With vdW-DF2, we obtain for the (001) surface of cotunnite-type MnF2 in Pnma (10.3 Å film) (remark: not the ground state) a largest local spin magnetic moment μ_spin of 4.557 μ_B.

Calculations on the (10-11) facet of Ga3Y in R-3m (10.4-Å-thick slab) with vdW-DF3-opt2 yield a work function of 3.78 eV.

With PBEsol+D3(BJ), we obtain for Hg replacing In in pyrochlore-type indium pyrosilicate (on 1 of 8 sublattice sites) (remark: doubtful: it includes the strain energy of another functional's geometry) a substitution energy of 4.13 eV.

With r2SCAN+rVV10, we obtain for Fe substituting for Sn (3-fold site) in Sn3O4 in P21/c (1 in 12) a total spin moment per cell of 4 μ_B and a largest local spin magnetic moment μ_spin of 3.352 μ_B.